DFT results

[r²SCAN+SOC] SnMgP (space group P4/nmm), (100) surface plane, 4.4 Å thick (remark: doubtful): density of electronic states g(E) within roughly 0.2 eV on either side of the Fermi level = 0.198 states/eV per atom
[HSEsol] Ga₃ZnY, (100)-cut slab, roughly 8 Å in thickness, outermost Ga sites occupied by Al (remark: doubtful): density of electronic states g(E) within roughly 0.2 eV on either side of the Fermi level = 0.257 states/eV per atom